First-principles data

Task: estimate the PBEsol on rescaled r2SCAN geometries result for a free-standing (100) nanofilm (thickness 1.75 nm) of tungsten in Im3̄m (11-atomic-layer-thick film).
Answer: N(EF) 0.688 states/(eV atom)

Q: What does PBE0-D3(BJ)//ωB97X-D3(BJ) give for the gas-phase dissociation Hf(NEtMe)4 → Hf(NEtMe)3 + NEtMe (remark: not checked against measurements)?
A: The bond dissociation energy at 0 K is 3.94 eV.

Q: What does ωB97M-V//ωB97X-D3(BJ) give for gaseous CFBr3 (name: tribromofluoromethane)?
A: The contribution of bromine 4p atomic orbitals to the molecular orbital that loses an electron on vertical ionization is 100 % and the rms radius of the hole orbital for vertical ionization is 2.2 Å.

Q: What does harmonic transition-state theory on rev-vdW-DF2 give for the reaction RuH(PF3)2* → Ru(PF3)2* + H* on Ru(0001) (remark: this method missed its lab check on barriers)?
A: The 300 °C reverse rate constant per site at unit coverages, log10(k/s⁻¹) is 10.2.

Task: estimate the ωB97M-V/C-PCM//B3LYP-D4 result for water attack on cluster-modeled TiO₂ (TiF₃-OTi(OH)₃) with Ti-O bond rupture in aqueous solution (hydrolysis in pure water, 3 additional explicit water molecules) (remark: this method missed its lab check; the change with temperature is unreliable; the metal has fewer neighbors than in many solids, so may react far more easily than its film; the metal may hold too few waters; ωB97M-V's barriers on metals are below measured ones; forms with a further bridge, which can be much lower, were left out).
Answer: log₁₀(k_TST/s⁻¹) per bond (pure H₂O, 80 °C) 3.2 and log₁₀(k_TST/s⁻¹) per bond (pure H₂O, 160 °C) 4.9

Task: estimate the LDA result for monoclinic (P21/c) Hf0.5Zr0.5O2 with Y on 18.8% of the cation sites and compensating vacancies on 4.69% of the O sites (stress-free, one quasi-random Hf13Zr13Y6O61 cell).
Answer: average clamped static dielectric constant 17.5, lowest principal clamped static permittivity ε^S 15.6, intermediate principal component of the static permittivity tensor (clamped) 17.9 and largest principal low-frequency dielectric constant, clamped (fixed strain) 19.0

Q: What does r2SCAN+rVV10 give for a freestanding (011)-oriented monoclinic ZrO₂ (P21/c) thin film with a thickness of 8 cation layers (38 Å² surface cell with 3 O chemisorbed on each side of the slab in a peroxide configuration) (remark: not checked against measurements)?
A: The avg. bond length of surface O (CN = 3) is 2.13 Å, the mean Bader charge qB of μ_3-O at the surface is -1.30 e, the mean bond length of peroxide O bound to 2 cations (at the surface) is 2.19 Å, the mean Bader charge of peroxide O bound to 2 cations (at the surface) is -0.65 e, the mean bond length of peroxide O bound to 3 cations (at the surface) is 2.19 Å and the mean Bader charge of peroxide O bound to 3 cations (at the surface) is -0.73 e.

Task: estimate the r²SCAN result for Ni on the Cu site (Ni_Cu) in AlCu in C2/m (Cu sublattice 4i, first neighbor Al, first-neighbor distance 2.38 Å, cell choice β = 125°).
Answer: relaxation volume in a 240-site supercell -2.2 Å3, minimum interatomic distance between the defect atom and Al 2.33 Å and QTAIM charge of the Ni defect atom -2.46 e

Q: What does HSE06 on r2SCAN geometries give for an In atom (bonded to 5 O; to 6 O without the defect; 2.63 Å from the defect) at interstitial H (charge +1; as a hydroxyl; nearest metals Ga at 2.6 Å, In at 2.6 Å, In at 2.6 Å, In at 3.0 Å and Zn at 3.2 Å) in amorphous 3:1:1 indium-gallium-zinc oxide (remark: such values missed their lab check, which had only other elements; a learned potential made the glass)?
A: The ¹¹⁵In quadrupole coupling C_Q (eQV_zz/h) is -286 MHz.

Task: estimate the B2GP-PLYP-D3(BJ)//ωB97X-D3(BJ) result for gaseous Co(CO)(NO)(PH3) (name: carbonyl(nitrosyl)(phosphine)cobalt) (remark: not checked against measurements; an electronic state is unsure; not a one-electron transition, so may not be a spectrum's first strong band).
Answer: ionisation energy (vertical) 7.89 eV

Task: estimate the PBE0-D3(BJ) result for the gas-phase reaction MoCl6 + NH3 → MoCl5(NH2) + HCl.
Answer: absolute value of the TS imaginary frequency 249 cm^-1, interatomic distance between nitrogen and hydrogen in the transition state, for the bond that breaks 1.126 Å, interatomic distance between molybdenum and chlorine in the transition state, for the bond that breaks 3.612 Å, dTS(Cl-H), forming bond 1.708 Å and dTS(Mo-N), forming bond 2.146 Å

Q: What does rev-vdW-DF2 give for an ordered monolayer of the carboxylic acid C13H26O2 (R-COOH → RCOO* + H*, R = dodecyl, H* on a surface anion) on bare Cu2O(111) (4.84 molecules per nm², 3 per cell) (remark: a non-stoichiometric surface may be more stable; not every molecule is bonded to the surface; protons moved, so the layer isn't quite the equation's product; includes a rearrangement of the surface)?
A: The N_gauche in the tails is 0 per cell, the average number of bonds between adsorbate and surface, Nb is 0.67 per molecule and the bond length ⟨r(O_mol–Cu_surf)⟩ is 1.85 Å.

Q: What does harmonic transition-state theory on RPBE//rev-vdW-DF2 give for the SiCl₃CH₃(a) → SiCl₂CH₃(a) + Cl(a) step on the C49-TiSi₂(021) slab terminated by Si (bulk cell with a < c < b) (remark: the reactant is unbound in this method, so this means little)?
A: The log10 of the forward rate constant in s⁻¹ at 200 °C is -1.7, the log10 of the forward rate constant in s⁻¹ at 300 °C is 0.7 and the log10 of the forward rate constant in s⁻¹ at 400 °C is 2.4.

Task: estimate the ωB97M-V//ωB97X-D3(BJ) result for the gas-phase dissociation AlMe2(NHMe)⁺ → AlMe(NHMe)⁺ + CH3 (remark: not checked against measurements).
Answer: dissociation energy D_0 1.64 eV

Q: What does r2SCAN-D4//ωB97X-D3(BJ) give for the gas-phase dissociative ionization e⁻ + Ru(CO)4(N2) → Ru(CO)3(N2) + CO⁺ + 2 e⁻ (remark: not checked against measurements)?
A: The thermodynamic threshold (T = 0 K) is 15.15 eV.

Q: What does harmonic transition-state theory on RPBE//rev-vdW-DF2 give for the elementary step CCHCHCCHC* → CHCCHCHC* + C* over Rh(111) in the presence of 6.0 preadsorbed O* per nm² (A = 1.01 nm²) (remark: the layer rearranges into a higher form than its reference, and a lower one may exist)?
A: The log10 of the forward rate constant in s⁻¹ at 200 °C is -3.0, the log10 of the forward rate constant in s⁻¹ at 300 °C is -0.2, the log10 of the forward rate constant in s⁻¹ at 400 °C is 1.8 and the 300 °C reverse rate constant per site at unit coverages, log10(k/s⁻¹) is 4.6.

Q: What does r2SCAN+rVV10 give for m-phase HfO₂ (P21/c) with a titanium content of 6.25% of all cations (film constrained in plane to the (111) net of the polar phase, biaxially strained by +2%, own lowest-energy orientation, alloy modeled by one Hf₃₀Ti₂O₆₄ SQS)?
A: The volume per cation is 32.85 Å3 and the mean in-plane stress (tensile positive) is -2.5 GPa.

Q: What does harmonic transition-state theory on r2SCAN+rVV10//rev-vdW-DF2 give for the surface reaction Ta(CH₃)₃Cl₂* + H* → Ta(CH₃)₂Cl₂* + CH₄* on the Si-terminated TaSi₂(101̄2) surface (remark: the same calculation in rev-vdW-DF2 missed its lab check on barriers; the surface itself rearranges)?
A: The 300 °C reverse rate constant per site at unit coverages, log10(k/s⁻¹) is -5.4.

Task: estimate the r2SCAN+rVV10//rev-vdW-DF2 result for SiC adsorbed on Ir(211) (remark: the same calculation in rev-vdW-DF2 missed its lab check).
Answer: E_f [CH₄(g)/SiH₄(g)/H₂(g) reference] -0.42 eV

Task: estimate the r2SCAN+rVV10 result for the reaction Ru(tmm)(CO)3 → C7H5O3Ru* + H* (by C-H scission; Ru(tmm)(CO)3 = tricarbonyl(trimethylenemethane)ruthenium) at a full inhibitor layer of aniline (bound by aniline → C6H6N* + ½ H2; 2.6 per nm²) on Mo(110) (clean surface) (supercell area of 1.54 nm²) (remark: not checked against measurements; the inhibitors move aside, over an unknown barrier).
Answer: ETS relative to the separated reactants 2.15 eV, activation energy from the adsorbed state 2.69 eV, shift of the transition-state energy by the inhibitor, inhibited less uninhibited surface, each at its best site 7.34 eV and ΔE, separated reactants → adsorbed products 1.05 eV

Q: What does scalar-relativistic PBE0 give for an isolated Mo⁰–La⁰ atom pair (lowest-energy state found, with respect to the isolated atoms) (remark: not checked against measurements)?
A: The energy relative to the separated atoms at R = 0.35 Å is 8839.6 eV, the energy relative to the separated atoms at R = 0.4 Å is 6088.0 eV, the energy relative to the separated atoms at R = 0.45 Å is 4380.7 eV, the energy relative to the separated atoms at R = 0.5 Å is 3240.6 eV, the energy relative to the separated atoms at R = 0.6 Å is 1836.3 eV and the energy relative to the separated atoms at R = 0.7 Å is 1058.6 eV.

Q: What does PBEsol on HSE06 geometries give for a pair made of a substitutional B dopant and a substitutional S dopant (B_Si–S_Si) in c-silicon (charge 0, spin 1/2, about C3v symmetry, nucleus: Si with 1 S at 2.33 Å and 3 Si at 2.34 to 2.37 Å, 4.37 Å from the atom with the most spin, mean of 3 alike) (remark: probably depends on the cell's size; the isotropic part lacks core polarization)?
A: The isotropic ²⁹Si hyperfine parameter A_iso is -5.55 MHz and the silicon-29 dipolar hyperfine coupling constant (A∥ − A_iso)/2 is -4.50 MHz.

Task: estimate the r2SCAN+rVV10 result for the etch step HCl(g) → Cl (on 1 Hf) + H (on 1 O) (HCl splitting its H-Cl bond, starting over Hf and O) on bare a-HfO₂ slab (cell area 1.19 nm²) (remark: not checked against measurements; one patch of a glass that a learned potential made).
Answer: energy of adsorption before the reaction step (negative if bound) -0.37 eV and ΔE from the separated reactants to the product -2.24 eV

Q: What does HSE06 on r2SCAN+rVV10 geometries give for a freestanding (010)-oriented monoclinic Hf₀.₅Zr₀.₅O₂ (P21/c) thin film with a thickness of 6 cation layers (interleaved Hf and Zr planes, top and bottom surfaces each with 4 H₂O adsorbed per 27 Å² cell) (remark: not checked against measurements)?
A: The ΔE vs. bulk m-phase (P21/c) and free H₂O at 0 K is -209.6 meV per cation.

Task: estimate the PBEsol on r2SCAN geometries result for the four-layer cubic inclusion on (0001) in gallium arsenide in P6₃mc (two-interface total).
Answer: potential energy offset for electrons across the fault, cation-face side minus anion-face side 0.004 eV

Task: estimate the RPBE + dilute-defect thermodynamics result for interstitial Al (Alᵢ) in ruthenium aluminide in Pm3̄m (displacing one Ru atom from its lattice site) (remark: not checked against measurements; may not be converged with the cell's size; may depend on the cell's size).
Answer: effective defect formation energy in the stoichiometric compound at low temperature 5.21 eV

Task: estimate the r2SCAN-D4//ωB97X-D3(BJ) result for the gas-phase dissociative electron attachment e⁻ + SiMe3(NEt2) → SiMe3 + NEt2⁻ (remark: not checked against measurements).
Answer: thermodynamic threshold (T = 0 K) 3.05 eV

Q: What does r²SCAN give for an extra Co atom in amorphous Si2N2O (charge +1, mean over cells) (remark: a learned potential made the glass; the guest binds to a flaw of the glass in some cells)?
A: The Bader charge of Co in the initial-state minimum before the hop is 0.72 e, the M_tot at the migration IS is 2 Bohr magnetons, the distance from Co to its nearest atom at the start of migration is 1.99 Å and the strain energy of the amorphous host at the initial state of the hop is 0.55 eV.

Q: What does transition-state theory on optB88-vdW//r2SCAN+rVV10 give for MoCl5 adsorbed on a full inhibitor layer of acetylacetone (enol) (bound by Hacac + NH2* → C5H7O2* + NH3; 3.4 per nm²), less one molecule per cell, on amorphous Si₃N₄ with surface densities of 4.3 NH₂ and 4.3 NH per nm² (1.16 nm² slab cell, gas phase at 10 Pa) (remark: not checked against measurements; one patch of a glass that a learned potential made; the slab has a lower form; with estimated vibrations)?
A: The log10(θ) at adsorption-desorption equilibrium for the intact molecule, 400 °C, reactions ignored is -3.4.

Task: estimate the scalar-relativistic CCSD(T) result for an isolated Ga⁰–I⁰ atom pair (CM-frame energies, classical scattering off the repulsive wall of the lowest electronic state found) (remark: not checked against measurements).
Answer: σMT(E = 100 eV) 4.67 Å² and σMT(E = 300 eV) 2.96 Å²

Q: What does rev-vdW-DF2 give for the ALD surface step Al(CH₃CH(CH₂)CH₃)I2* → AlI₂* + CH₃CH(CH₂)CH₃* on the Al/Sc-terminated Al₃Sc(111) slab (remark: this method puts whole depositions too far uphill)?
A: The reaction energy with each species adsorbed separately is 0.51 eV.

Q: What does r2SCAN+rVV10 give for the reaction Si-O + HF → Si-F + H-O of one molecule with one Si-O bond in low-density amorphous SiO₂ (bare site, one Si–O bond (1.62 Å, Si–O–Si angle 129°) chosen for a low-lying TS, with 4 O around the Si to be attacked and 2 Si around the leaving O) (remark: the glass is a bond-switching model)?
A: The atoms-in-molecules (AIM) charge on the Si undergoing attack is 3.26 e and the Bader charge q(O) of the leaving atom is -1.63 e.